DFT results

formula	space group	functional	result
Cr2Cu5O10	P-1	r2SCAN+U	MFP above which phonons contribute half of κL at 300 K from the Boltzmann transport equation with r²SCAN+U 31.0 nm; four-phonon scattering fraction for heat-carrying modes at 300 K from the Boltzmann transport equation with r2SCAN+U 19.0 %
AlMoO3	C2/c	r2SCAN+U	MFP above which phonons contribute half of κL at 300 K from the Boltzmann transport equation with r²SCAN+U 128.4 nm; four-phonon scattering fraction for heat-carrying modes at 300 K from the Boltzmann transport equation with r2SCAN+U 3.5 %
manganese(II) titanate-II	-	r2SCAN+U	MFP above which phonons contribute half of κL at 300 K from the Boltzmann transport equation with r²SCAN+U 39.6 nm; four-phonon scattering fraction for heat-carrying modes at 300 K from the Boltzmann transport equation with r2SCAN+U 5.0 %
Ba2AlV2F11	P32	r2SCAN+U	MFP above which phonons contribute half of κL at 300 K from the Boltzmann transport equation with r²SCAN+U 4.1 nm; four-phonon scattering fraction for heat-carrying modes at 300 K from the Boltzmann transport equation with r2SCAN+U 17.4 %
α-Cu3V2O8	P-1	r2SCAN+U	MFP above which phonons contribute half of κL at 300 K from the Boltzmann transport equation with r²SCAN+U 6.7 nm; four-phonon scattering fraction for heat-carrying modes at 300 K from the Boltzmann transport equation with r2SCAN+U 23.0 %
CoMgSiO4	Pnma	r2SCAN+U	MFP above which phonons contribute half of κL at 300 K from the Boltzmann transport equation with r²SCAN+U 23.5 nm; four-phonon scattering fraction for heat-carrying modes at 300 K from the Boltzmann transport equation with r2SCAN+U 6.0 %
manganese(II) tungstate (MnWO4)	P2/c	r2SCAN+U	MFP above which phonons contribute half of κL at 300 K from the Boltzmann transport equation with r²SCAN+U 20.7 nm; four-phonon scattering fraction for heat-carrying modes at 300 K from the Boltzmann transport equation with r2SCAN+U 5.0 %
PtCu2Y2Sr2BaO10	Cm	r2SCAN+U	MFP above which phonons contribute half of κL at 300 K from the Boltzmann transport equation with r²SCAN+U 14.9 nm; four-phonon scattering fraction for heat-carrying modes at 300 K from the Boltzmann transport equation with r2SCAN+U 12.2 %
Ca2CuO3	Immm	r2SCAN+U	MFP above which phonons contribute half of κL at 300 K from the Boltzmann transport equation with r²SCAN+U 17.9 nm; four-phonon scattering fraction for heat-carrying modes at 300 K from the Boltzmann transport equation with r2SCAN+U 8.6 %
Ni9ZnO10	P-1	r2SCAN+U	MFP above which phonons contribute half of κL at 300 K from the Boltzmann transport equation with r²SCAN+U 89.2 nm; four-phonon scattering fraction for heat-carrying modes at 300 K from the Boltzmann transport equation with r2SCAN+U 6.0 %; r2SCAN+U isotope effect P = κ_pure/κ_nat − 1 on the lattice thermal conductivity at 300 K 2.6 %
Ta8Cr3O24	Pmm2	r2SCAN+U	MFP above which phonons contribute half of κL at 300 K from the Boltzmann transport equation with r²SCAN+U 51.8 nm; four-phonon scattering fraction for heat-carrying modes at 300 K from the Boltzmann transport equation with r2SCAN+U 7.3 %
Ca4MnFe3O10	P21/c	r2SCAN+U	MFP above which phonons contribute half of κL at 300 K from the Boltzmann transport equation with r²SCAN+U 30.8 nm; four-phonon scattering fraction for heat-carrying modes at 300 K from the Boltzmann transport equation with r2SCAN+U 6.2 %
ZnV3O8	Iba2	r2SCAN+U	MFP above which phonons contribute half of κL at 300 K from the Boltzmann transport equation with r²SCAN+U 18.9 nm; four-phonon scattering fraction for heat-carrying modes at 300 K from the Boltzmann transport equation with r2SCAN+U 18.2 %
copper niobate (CuNb2O6)	Pbcn	r2SCAN+U	MFP above which phonons contribute half of κL at 300 K from the Boltzmann transport equation with r²SCAN+U 19.3 nm; four-phonon scattering fraction for heat-carrying modes at 300 K from the Boltzmann transport equation with r2SCAN+U 7.3 %; ratio of polycrystalline (50 nm grains) to single-crystal lattice thermal conductivity at 300 K in r2SCAN+U 70.8 %
Cr6O11	P-1	r2SCAN+U	MFP above which phonons contribute half of κL at 300 K from the Boltzmann transport equation with r²SCAN+U 83.5 nm; four-phonon scattering fraction for heat-carrying modes at 300 K from the Boltzmann transport equation with r2SCAN+U 1.5 %
Ba2FeUO6	Fm-3m	r2SCAN+U	MFP above which phonons contribute half of κL at 300 K from the Boltzmann transport equation with r²SCAN+U 7.5 nm; four-phonon scattering fraction for heat-carrying modes at 300 K from the Boltzmann transport equation with r2SCAN+U 12.9 %
CrAlCa2O5	Ima2	r2SCAN+U	MFP above which phonons contribute half of κL at 300 K from the Boltzmann transport equation with r²SCAN+U 24.0 nm; four-phonon scattering fraction for heat-carrying modes at 300 K from the Boltzmann transport equation with r2SCAN+U 13.2 %
CaV2As2O8F2	C2	r2SCAN+U	MFP above which phonons contribute half of κL at 300 K from the Boltzmann transport equation with r²SCAN+U 13.6 nm; four-phonon scattering fraction for heat-carrying modes at 300 K from the Boltzmann transport equation with r2SCAN+U 15.1 %
Li2Cu5Si4O14	P-1	r2SCAN+U	MFP above which phonons contribute half of κL at 300 K from the Boltzmann transport equation with r²SCAN+U 41.0 nm; four-phonon scattering fraction for heat-carrying modes at 300 K from the Boltzmann transport equation with r2SCAN+U 9.6 %
spinel cadmium ferrite	-	r2SCAN+U	MFP above which phonons contribute half of κL at 300 K from the Boltzmann transport equation with r²SCAN+U 79.0 nm; four-phonon scattering fraction for heat-carrying modes at 300 K from the Boltzmann transport equation with r2SCAN+U 4.8 %; r2SCAN+U isotope effect P = κ_pure/κ_nat − 1 on the lattice thermal conductivity at 300 K 1.04 %
double perovskite WNiCa2O6	-	r2SCAN+U	MFP above which phonons contribute half of κL at 300 K from the Boltzmann transport equation with r²SCAN+U 33.4 nm; four-phonon scattering fraction for heat-carrying modes at 300 K from the Boltzmann transport equation with r2SCAN+U 6.3 %; ratio of polycrystalline (50 nm grains) to single-crystal lattice thermal conductivity at 300 K in r2SCAN+U 62 %
GdCrO3	Pnma	r2SCAN+U	MFP above which phonons contribute half of κL at 300 K from the Boltzmann transport equation with r²SCAN+U 96.5 nm; four-phonon scattering fraction for heat-carrying modes at 300 K from the Boltzmann transport equation with r2SCAN+U 5.5 %
V3BaO8	P21/m	r2SCAN+U	MFP above which phonons contribute half of κL at 300 K from the Boltzmann transport equation with r²SCAN+U 1.2 nm; four-phonon scattering fraction for heat-carrying modes at 300 K from the Boltzmann transport equation with r2SCAN+U 24.1 %; ratio of polycrystalline (50 nm grains) to single-crystal lattice thermal conductivity at 300 K in r2SCAN+U 93.8 %
crednerite MnCuO2	-	r2SCAN+U	MFP above which phonons contribute half of κL at 300 K from the Boltzmann transport equation with r²SCAN+U 70.4 nm; four-phonon scattering fraction for heat-carrying modes at 300 K from the Boltzmann transport equation with r2SCAN+U 14.4 %